First-principles data

With DFT-r2SCAN, we obtain for Pt6Al7InSi in P1 a cell volume per atom of 16.3 Å³/atom.